{"formula": "sapphire (Al2O3)", "case": "pair made of substitutional Ge on the Al site and substitutional Mg on the Al site, charge +1, spin 1/2, about C1 symmetry, nucleus: O with 4 Al at 1.84 to 2.06 Å, 2.73 Å from the atom with the most spin", "xc": "HSE06", "remark": "HSE06, which gave the structure, may spread the hole too far", "atomic p spin population ρ_p (PAW sphere) [electrons]": 0.039}
{"formula": "monoclinic Ga2O3", "case": "substitutional Ag on the Ga site, charge +1, spin 1/2, on the Ga site with 6 O at a mean 2.00 Å, about C1 symmetry, nucleus: O with 3 Ga at 1.92 to 2.13 Å and 1 Ag at 2.04 Å, 2.7 Å from the atom with the most spin", "xc": "HSE06", "atomic p spin population ρ_p (PAW sphere) [electrons]": 0.035}
{"formula": "rutile GeO2", "sg": "P42/mnm", "case": "Al on Ge's site next to Al on Ge's site, charge 0, spin 1, about Cs symmetry, nucleus: O with 2 Ge at 1.85 to 1.89 Å and 1 Al at 1.89 Å, 2.67 Å from the atom with the most spin, mean of 2 alike", "xc": "HSE06", "atomic p spin population ρ_p (PAW sphere) [electrons]": 0.032}
{"formula": "low quartz (SiO2)", "case": "pair made of substitutional C on the Si site and substitutional S on the O site, charge -1, spin 1/2, about C1 symmetry, nucleus: O with 1 C at 1.36 Å and 1 Si at 1.62 Å, 1.36 Å from the atom with the most spin", "xc": "HSE06", "remark": "a lower, rearranged state exists", "atomic p spin population ρ_p (PAW sphere) [electrons]": 0.070}
{"formula": "monoclinic HfO2", "sg": "P21/c", "case": "Sn on Hf's site next to Zr on Hf's site, charge -1, spin 1/2, about C1 symmetry, nucleus: O with 1 Zr at 2.02 Å, 1 Hf at 2.10 Å and 1 Sn at 2.10 Å, 2.1 Å from the atom with the most spin", "xc": "HSE06", "remark": "this charge is never the stable one", "atomic p spin population ρ_p (PAW sphere) [electrons]": 0.046}
{"formula": "wurtzite GaN", "sg": "P63mc", "case": "Ca on Ga's site next to Sc on Ga's site, charge +1, spin 1, about Cs symmetry, nucleus: N with 4 Ga at 1.93 to 1.96 Å, 2.89 Å from the atom with the most spin, mean of 2 alike", "xc": "HSE06", "atomic p spin population ρ_p (PAW sphere) [electrons]": 0.051}
{"formula": "ordered Hf0.5Zr0.5O2", "sg": "Pc", "case": "pair made of substitutional Y on the Hf site and H in an interstitial position, polar orthorhombic phase, Hf and Zr in alternate (001) planes, charge +1, spin 1/2, about C1 symmetry, nucleus: O with 2 Zr at 2.06 to 2.36 Å, 1 Hf at 2.16 Å and 1 O at 2.34 Å, 2.34 Å from the atom with the most spin", "xc": "HSE06", "atomic p spin population ρ_p (PAW sphere) [electrons]": 0.289}
{"formula": "O1 Zn1", "case": "pair made of substitutional Ag on the Zn site and substitutional Na on the Zn site, charge -1, spin 1/2, about Cs symmetry, nucleus: O with 3 Zn at 1.93 to 1.97 Å and 1 Ag at 2.12 Å, 2.12 Å from the atom with the most spin", "xc": "HSE06", "remark": "sensitive to the k-mesh", "atomic p spin population ρ_p (PAW sphere) [electrons]": 0.059}
{"formula": "h-BN", "sg": "P6_3/mmc", "case": "pair made of substitutional C on the B site and N on the B site, at the measured lattice, charge 0, spin 1/2, about C1 symmetry, nucleus: N with 1 N at 1.40 Å and 2 B at 1.43 to 1.47 Å, 1.4 Å from the atom with the most spin", "xc": "HSE06", "atomic p spin population ρ_p (PAW sphere) [electrons]": 0.015}
{"formula": "tetragonal Hf1 O4 Si1", "sg": "I4_1/amd", "case": "pair made of substitutional Al on the Si site and substitutional N on the O site, charge +1, spin 1/2, about C1 symmetry, nucleus: O with 1 Si at 1.63 Å and 2 Hf at 2.16 to 2.29 Å, 2.65 Å from the atom with the most spin", "xc": "HSE06", "remark": "this charge is never the stable one", "atomic p spin population ρ_p (PAW sphere) [electrons]": 0.011}
{"formula": "m-ZrO2", "case": "pair made of substitutional F on the O site and substitutional N on the O site, charge +1, spin 1/2, on the O site with 3 Zr at a mean 2.09 Å and the O site with 3 Zr at a mean 2.09 Å, about C1 symmetry, nucleus: O with 3 Zr at 2.05 to 2.19 Å, 2.8 Å from the atom with the most spin", "xc": "HSE06", "remark": "this charge is never the stable one", "atomic p spin population ρ_p (PAW sphere) [electrons]": 0.025}
{"formula": "cubic Y2O3", "case": "pair made of substitutional Ge on the Y site and the Y vacancy, charge -1, spin 1/2, on the Y site with 6 O at a mean 2.28 Å and the Y site with 6 O at a mean 2.28 Å, about C1 symmetry, nucleus: O with 4 Y at 2.20 to 2.33 Å, 2.89 Å from the atom with the most spin", "xc": "HSE06", "remark": "this charge is never the stable one", "atomic p spin population ρ_p (PAW sphere) [electrons]": 0.024}
{"formula": "anatase (TiO2)", "case": "pair made of substitutional F on the O site and substitutional N on the O site, charge +1, spin 1/2, about Cs symmetry, nucleus: O with 3 Ti at 1.91 to 2.00 Å, 2.75 Å from the atom with the most spin, mean of 2 alike", "xc": "HSE06", "remark": "this charge is never the stable one", "atomic p spin population ρ_p (PAW sphere) [electrons]": 0.029}
{"formula": "Al1 N1", "case": "pair made of substitutional Ge on the Al site and substitutional Li on the Al site, charge +1, spin 1, about C1 symmetry, nucleus: N with 3 Al at 1.89 to 1.90 Å and 1 Li at 2.30 Å, 3.45 Å from the atom with the most spin", "xc": "HSE06", "remark": "the ground state is unsure", "atomic p spin population ρ_p (PAW sphere) [electrons]": 0.482}
{"formula": "hexagonal La2O3", "case": "substitutional Co on the La site, charge -1, spin 3/2, about C3v symmetry, nucleus: O with 1 Co at 2.08 Å and 4 La at 2.33 to 3.24 Å, 2.08 Å from the atom with the most spin", "xc": "HSE06", "atomic p spin population ρ_p (PAW sphere) [electrons]": 0.042}
{"formula": "sinoite (Si2N2O)", "case": "pair made of substitutional F on the O site and N on the O site, charge +1, spin 1/2, about Cs symmetry, nucleus: N with 3 Si at 1.68 to 1.74 Å, 2.64 Å from the atom with the most spin, mean of 2 alike", "xc": "HSE06", "atomic p spin population ρ_p (PAW sphere) [electrons]": 0.032}